Computed values

PBEsol on HSE06 geometries gives Fe on Al's site in wurtzite AlN [P63mc] (charge +1, spin 2, about C3v symmetry) a summed spin population Σρ(Al) of 0.17 electrons, a summed spin population Σρ(Fe) of 3.16 electrons and a summed spin population Σρ(N) of 0.67 electrons.
DD-PBE0 on HSE06 geometries gives the Ca_Al-Cl_O associate in α-alumina (charge +1, spin 1/2, about C1 symmetry) a summed spin population Σρ(Al) of -0.02 electrons, a summed spin population Σρ(Ca) of 0.02 electrons, a summed spin population Σρ(Cl) of 0.00 electrons and a summed spin population Σρ(O) of 1.00 electrons.